DFT results

PtSe₃TeV [Pm, monoclinic], two-dimensional crystal, 2-layer stack | rVV10 (remark: doubtful) | WF: 5.21 eV
4Hb-TaSe2 [P63/mmc], Au substituting for Ta (site 1 of 2), 25% Au | HSE12s | DOS within ~0.4 eV of EF: 0.548 states/eV per atom
AlNbO₅Sr [C2/c, monoclinic], Cd_Al, 1/4 substitution | r2SCAN | a: 6.937 Å | lattice constant b: 9.264 Å | c-axis length: 7.566 Å | average nearest-neighbor distance at the 4-coordinate dopant site: 2.114 Å | change in average atomic volume: 3.759 %
In₂LaPd₉ [P4/mmm, tetragonal], neutral V_Pd (site 2 of 4), 24-atom simulation cell | r2SCAN+SOC | DOS within ~0.4 eV of EF: 0.508 states/eV per atom
Ni₄Pd₃PtSi₈ [Pm, monoclinic], neutral V_Si (site 5 of 6), 32-atom simulation cell | r2SCAN | DOS within ~0.4 eV of EF: 0.249 states/eV per atom
AlKO₆Ti₂ [C2/c, monoclinic], (010) face, 11.4 Å slab | r2SCAN | theoretical band gap: 3.07 eV
Hf₅In [P-62m, hexagonal], Zr_Hf (next to 10 Hf and 2 In), 1/30 substitution | BEEF-vdW (remark: doubtful: it includes the strain energy of another functional's geometry) | substitution energy E_sub: -0.07 eV
MgPd₁₄Ti [P4/mmm, tetragonal], neutral Mg_Pd (site 4 of 5), 32-atom simulation cell | PBEsol (remark: doubtful: the average over energy may be far from the value at the Fermi level itself, and can even change the other way) | DOS within ~0.4 eV of EF: 0.967 states/eV per atom
WNi2Pt4Cu5 [Cm] | SevenNet-l3i5 (machine-learned potential) (remark: doubtful: it relaxed to a cell whose proportions differ from the given one's by over 8%) | compression modulus: 190 GPa
Ag₃Cu₅ [Cmmm, orthorhombic] | r2SCAN | average volume per atom: 13.7 Å³/atom
CrGeO₄ [I4₁md, tetragonal], (100) face, 9.3 Å slab | HSE03 | maximum site-projected spin moment: 2.433 μ_B
GeMgV [P4/nmm, tetragonal], (100) face, 3.8 Å slab | r2SCAN (remark: doubtful: it includes the strain energy of another functional's geometry) | surface energy σ: 1.57 J m⁻²
Al₃As₃In₂P₂ [Cm, monoclinic], neutral Al_P (next to 4 Al), pure-element reservoirs, 30-atom supercell | r2SCAN+D3(BJ) (remark: doubtful: it includes the strain energy of another functional's geometry) | defect formation enthalpy ΔHf: 4.13 eV
Rh2Cu5 [C2/c] | PET-OMat-S (machine-learned potential) | formation enthalpy: 0.06 eV atom⁻¹
SnPt3S4Se4 [P-3m1], P substituting for S (site 1 of 2), 1 in 16 | r2SCAN+D3(BJ)+SOC (remark: doubtful: it includes the strain energy of another functional's geometry) | substitution energy E_sub: 0.53 eV
Y2AsSb [P63/mmc], (11-20) surface, 10.4 Å film | HSE06 | WF: 3.96 eV
NbW₃ [Immm, orthorhombic] | MACE-MPA-0 (machine-learned potential) | G_VRH: 126.7 GPa | E_Hill: 336.9 GPa | highest zone-center phonon frequency of the computed cell: 245.0 cm-1 | Hill-averaged Poisson ratio: 0.329 | polycrystalline longitudinal elastic wave velocity vl: 5.543 km/s | S-wave velocity of the polycrystalline material: 2.797 km/s
B₂Ni₅Zr [Immm, orthorhombic], (100) face, 8.4 Å slab | HSE06 | WF: 4.36 eV
IrAlF6 [R-3], Ru substituting for Ir, 1 in 4 | HISS (remark: doubtful) | theoretical width of the largest electronic gap close to EF: 4.117 eV
rutile-type O₂Si, (100) face, 8.4 Å slab | r2SCAN | E_vac − E_CBM: 3.53 eV [experiment: O2Si (amorphous): electron affinity 0.9 eV (300 K, approximate)]
Ge₄Si₃ [Imm2, orthorhombic], In_Si (site 6 of 6), 1/12 substitution | PBEsol | substitution energy E_sub: 0.78 eV
HfLa₂Pt₂Zr [Ibam, orthorhombic] | v2-sregTM | DOS within ~0.4 eV of EF: 0.878 states/eV per atom
Pd20Te7 [R-3], I substituting for Te (12-fold site), 1 in 14 | HISS | DOS within ~0.4 eV of EF: 0.298 states/eV per atom
Cd₂SeTe₂Zn [I-4m2, tetragonal], (100) face, 6.6 Å slab | HSE06 | theoretical band gap: 2.19 eV